Computed values

compound & symmetry & functional & computed band gap with SOC [eV] & experiment \\
\hline
Ir$_{2}$CuGa & Fm-3m, no. 225 & r2SCAN meta-GGA & 0.00 & - \\
WNi$_{2}$Rh & I-4m2, no. 119 & r2SCAN meta-GGA & 0.00 & - \\
Pd6Sb2As & P-62m & r2SCAN meta-GGA & 0.00 & - \\
TaZn$_{3}$Ga$_{3}$ & R-3m, no. 166 & r2SCAN meta-GGA & 0.00 & - \\
BaAgSn$_{2}$Se$_{6}$ & C2/c, no. 15 & HSE06 hybrid DFT & 0.00 & - \\
Ti3Pd3Pt2 & Pmmm & r2SCAN meta-GGA & 0.00 & - \\
Y$_{2}$Bi$_{2}$O & C2/m, no. 12 & HSE06 hybrid DFT & 0.00 & - \\
WNi$_{2}$Rh$_{6}$ & C2/m, no. 12 & r2SCAN meta-GGA & 0.00 & - \\
CrTaSe$_{5}$ & P2$_{1}$/m, no. 11 & r²SCAN+rVV10 & 0.00 & - \\
MgAgSn & I4/mmm, no. 139 & r2SCAN meta-GGA & 0.00 & - \\
La3RuBi & Pnma & r²SCAN+rVV10 & 0.00 & - \\
CaNiIr$_{2}$Ga$_{4}$ & R-3m, no. 166 & r2SCAN meta-GGA & 0.00 & - \\
Pd$_{3}$Te$_{2}$Se$_{2}$ & C2/m, no. 12 & r2SCAN meta-GGA & 0.00 & - \\
Hf$_{2}$InC & R-3m, no. 166 & r2SCAN meta-GGA & 0.00 & Hf2InC (211 MAX phase, P63/mmc): band gap 0 eV (a metal, no gap) \\
CaLaPt$_{2}$As$_{2}$ & P-3m1, no. 164 & r2SCAN meta-GGA & 0.00 & - \\
Na$_{4}$Cd$_{3}$PaO$_{8}$ & R-3m, no. 166 & r2SCAN meta-GGA & 0.00 & - \\
LaHf$_{2}$Zn$_{9}$ & R-3m, no. 166 & r2SCAN meta-GGA & 0.00 & - \\
Sr$_{6}$Au$_{3}$Zn & P2$_{1}$/m, no. 11 & r2SCAN meta-GGA & 0.00 & - \\
Ti$_{2}$AuGa & Cmmm, no. 65 & r2SCAN meta-GGA & 0.00 & - \\
Ta$_{2}$WRh & P4/mmm, no. 123 & r2SCAN meta-GGA & 0.00 & - \\
Pd$_{6}$Au$_{2}$Zn & C2/m, no. 12 & r2SCAN meta-GGA & 0.00 & - \\
LaCm$_{3}$(PO$_{4}$)$_{4}$ & Cm, no. 8 & r2SCAN meta-GGA & 3.69 & - \\
Hf$_{2}$NiPd$_{3}$Al$_{2}$ & P3m1, no. 156 & r2SCAN meta-GGA & 0.00 & - \\
Ta$_{3}$Al$_{3}$B & Fd-3m, no. 227 & r2SCAN meta-GGA & 0.00 & - \\
Ba$_{2}$AuP$_{3}$ & Fmmm, no. 69 & r²SCAN+rVV10 & 0.00 & - \\
Y$_{5}$W$_{2}$C$_{7}$ & Cmmm, no. 65 & r2SCAN meta-GGA & 0.00 & - \\
Sc$_{4}$AuC$_{2}$P & P-6m2, no. 187 & HSE06 hybrid DFT & 0.00 & - \\
Ti$_{2}$TaMn$_{2}$ & Cmcm, no. 63 & r2SCAN meta-GGA & 0.00 & - \\
Sc$_{2}$Zn$_{5}$Sn & Cmcm, no. 63 & r2SCAN meta-GGA & 0.00 & - \\
Au2GeTe3 & Imm2 & HSE06 hybrid DFT & 0.00 & - \\
Sr2Ir12Si7 & P-6 & r2SCAN meta-GGA & 0.00 & - \\
Bi$_{2}$Sb$_{3}$ & Cm, no. 8 & HSE06 hybrid DFT & 0.00 & - \\